Computed values

## B20 NiSi
DFT (LDA) results
density of states within about 0.2 eV of the Fermi energy: 0.325 states/eV per atom

## AlCu2Ba in P63/mmc, hexagonal
LDA (VWN) results
density of states within about 0.2 eV of the Fermi energy: 0.567 states/eV per atom

## Ni2ZrP2 in I4/mmm, tetragonal
SCAN results
density of states within about 0.2 eV of the Fermi energy: 0.343 states/eV per atom

## CaCuO2 in P4/mmm, +1.5% uniaxial strain along [110], other dimensions held
rMS-RPBEl results
density of states within about 0.2 eV of the Fermi energy: 0.180 states/eV per atom
mean carrier speed at the Fermi energy: 6.715 10⁵ m/s
energy relative to the unstrained structure: 2.156 meV atom⁻¹
σ_uniaxial (tensile > 0): 4.493 GPa

## InY5 in P4/mmm, tetragonal
optB88-vdW results
density of states within about 0.2 eV of the Fermi energy: 1.292 states/eV per atom

## Ga2PtCuSr in I-4m2, tetragonal
optPBE-vdW results
density of states within about 0.2 eV of the Fermi energy: 0.491 states/eV per atom

## WS in I41md, tetragonal, in the NbS lattice
hybrid DFT (HSE06) results
density of states within about 0.2 eV of the Fermi energy: 0.610 states/eV per atom
mean carrier speed at the Fermi energy: 4.851 10⁵ m/s

## Ga3PSb2 in P3m1, trigonal, at a pressure of 1 GPa
r2SCAN+D3(BJ) results
density of states within about 0.2 eV of the Fermi energy: 0.029 states/eV per atom